When trigonal Hf<sub>8</sub>C<sub>3</sub>N<sub>3</sub>S<sub>2</sub> (P-3m1) is calculated with r2SCAN, the volume is 13.3 A^3/atom.